DFT results

| compound | symmetry | system | method | remark | E$_{f}$ [eV] | measured |
|---|---|---|---|---|---|---|
| AlCu | P2$_{1}$/m | neutral vacant Al site (VAl) (10-fold site), 32-atom cell, Cu-rich | MACE-MPA-0 (machine-learned potential) | - | 0.56 | - |
| Ge$_{2}$HfNi$_{2}$Pd | P4mm | neutral Ni antisite on the Ge site (NiGe) (next to 4 Hf, 4 Ni and 1 Pd), 24-atom cell, from the pure elements | MACE-MPA-0 (machine-learned potential) | - | 0.64 | - |
| bismuth arsenate (BiAsO$_{4}$) | P2$_{1}$/c | neutral vacant O site (VO) (site 3 of 4), 24-atom cell, from the pure elements | SevenNet-l3i5 (machine-learned potential) | - | 1.41 | - |
| nickel cobalt sulfide (NiCo$_{2}$S$_{4}$) | I4$_{1}$/amd | neutral vacant Co site (VCo), 28-atom cell, from the pure elements | PBE | - | 2.67 | - |
| MoSi$_{4}$W | P2$_{1}$/m | neutral interstitial O atom (O$_\text{i}$), 24-atom cell, from the pure elements | r2SCAN | - | 1.77 | - |
| MgSb2O6 | P42/mnm | neutral O interstitial, 36-atom cell, from the pure elements | revTPSS | doubtful: it includes the strain energy of another functional's geometry | 2.43 | - |
| diamond-cubic Ge | Fd-3m | neutral Ge vacancy, 32-atom cell, from the pure elements | MACE-MPA-0 (machine-learned potential) | - | 1.77 | Ge (Fd-3m): vacancy formation energy = 192.9 kJ/mol |
| N$_{8}$TaW$_{7}$ | Pm | neutral vacant W site (VW) (site 2 of 7), 32-atom cell, from the pure elements | PBEsol | - | -2.09 | - |